Calculated properties

GGA-PBEsol gives LaAuGa6 in P4/mmm (+1.5% biaxial strain in the (001) plane) a density of states within about 0.2 eV of the Fermi level of 0.273 states/eV per atom, an energy relative to the unstrained cell of 3.509 meV/atom and a mean in-plane stress, positive in tension of 1.909 GPa.
r²SCAN predicts that CuTaF6 in P42/mcm has an elastic constant C33 of 70.73 GPa, an elastic constant C44 of 7.64 GPa, a Poisson's ratio (Hill average) of 0.406, a longitudinal speed of sound in a polycrystal of 3.395 km/s, a transverse speed of sound in a polycrystal of 1.348 km/s and an elastic Debye temperature of 195.4 K.
r²SCAN predicts that La3TiAl2O9 in P-3m1 has a density of 6.482 g/cm³, a mean distance to the nearest neighbour of 2.055 Å, a shortest distance from O to its first shell of neighbours of 1.878 Å and a longest distance from O to its first shell of neighbours of 1.983 Å.
PET-OMat-S (machine-learned potential) gives Cu10AlIn in P-62m (ε_biax = +2% in the (0001) plane, all other strains zero) an energy relative to the unstrained cell of 8.917 meV/atom and a mean in-plane stress, positive in tension of 5.267 GPa.
PBEsol+DMFT gives Fe2Pt2CuNi2 in C2/m a largest lasting moment of a d shell in the paramagnet of 2.491 μB and a largest instantaneous moment of a d shell of 2.745 μB.
PET-MAD-S 1.6 (machine-learned potential) gives LaCdPb in P63mc a bulk modulus of 55 GPa.
r²SCAN gives Ti4CuAl in P4/mmm a density of states within about 0.2 eV of the Fermi level of 0.813 states/eV per atom.
AM05 gives A15 V3Au in Pm-3n (uniaxially strained by -1% along [001]) a density of states within about 0.2 eV of the Fermi level of 1.789 states/eV per atom.
r²SCAN+D3(BJ) predicts that C20H20S2 in P-1 (1 GPa) (remark: doubtful) has a hole mass (harmonic mean over directions) of 2.484 m_e.
mBEEF predicts that Kr in Fm-3m has an electron effective mass of 0.54 m_e. Measurements on Kr (solid, Fm-3m) find an electron mass of 0.5 m_e (from Wannier series of methyl iodide impurity, impurity absorption spectra).
r²SCAN+SOC gives V4N in Pm-3m a density of states within about 0.2 eV of the Fermi level of 1.136 states/eV per atom.
SevenNet-l3i5 (machine-learned potential) predicts that CrFe5Pd in R3m (remark: without LO-TO splitting) has a highest zone-center phonon of 433 cm-1.